First-principles data

Task: estimate the transition-state theory on rev-vdW-DF2//r2SCAN+rVV10 result for trimethylindium adsorbed on a full inhibitor layer of aniline (bound by aniline + OH* → C6H6N* + H2O; 4.2 per nm²), less one molecule per cell, on amorphous HfO2 with 6.7 OH per nm² (1.19 nm² cell) (remark: not checked against measurements; one patch of a glass that a learned potential made; with estimated vibrations).
Answer: Arrhenius activation energy of molecular desorption (250 °C) 0.51 eV, log10 of the rate constant of molecular desorption in s⁻¹ (150 °C) 10.2, log10 of the rate constant of molecular desorption in s⁻¹ (250 °C) 11.4 and log10 of the rate constant of molecular desorption in s⁻¹ (350 °C) 12.2

Task: estimate the transition-state theory on optB88-vdW//r2SCAN+rVV10 result for dicarbonyl(cyclopentadienyl)cobalt adsorbed on a full inhibitor layer of (dimethylamino)trimethylsilane (bound by SiMe3(NMe2) + H* → SiC3H9* + C2H7N; 2.8 per nm²), less one molecule per cell, on amorphous SiO2 with 4.1 OH/nm² (1.45 nm² periodic slab model) (remark: not checked against measurements; one patch of a glass that a learned potential made; the slab has a lower form; with estimated vibrations).
Answer: Arrhenius activation energy of molecular desorption (250 °C) 0.73 eV, log10 of the rate constant of molecular desorption in s⁻¹ (150 °C) 8.5, log10 of the rate constant of molecular desorption in s⁻¹ (250 °C) 10.2 and log10 of the rate constant of molecular desorption in s⁻¹ (350 °C) 11.3

Q: What does transition-state theory on optB88-vdW//r2SCAN+rVV10 give for RuO4 adsorbed on a full inhibitor layer of butyltrihydroxysilane (bound by Si(nBu)(OH)3 → SiC4H11O3* + ½ H2; 5.6 per nm²) on clean TiN(100) (1.78 nm² periodic slab model) (remark: not checked against measurements; with estimated vibrations)?
A: The Arrhenius activation energy of molecular desorption (250 °C) is 0.52 eV, the log10 of the rate constant of molecular desorption in s⁻¹ (150 °C) is 9.2, the log10 of the rate constant of molecular desorption in s⁻¹ (250 °C) is 10.4 and the log10 of the rate constant of molecular desorption in s⁻¹ (350 °C) is 11.2.

Task: estimate the transition-state theory on r2SCAN+rVV10 result for tetrakis(dimethylamido)zirconium adsorbed on a full inhibitor layer of aniline (bound by aniline → C6H6N* + ½ H2; 2.7 per nm²) on clean W(110) surface (1.48 nm² periodic slab model) (remark: not checked against measurements; with estimated vibrations).
Answer: Arrhenius activation energy of molecular desorption (250 °C) 0.90 eV, log10 of the prefactor of molecular desorption in s⁻¹ (250 °C) 19.0, log10 of the rate constant of molecular desorption in s⁻¹ (150 °C) 8.2, log10 of the rate constant of molecular desorption in s⁻¹ (250 °C) 10.3 and log10 of the rate constant of molecular desorption in s⁻¹ (350 °C) 11.7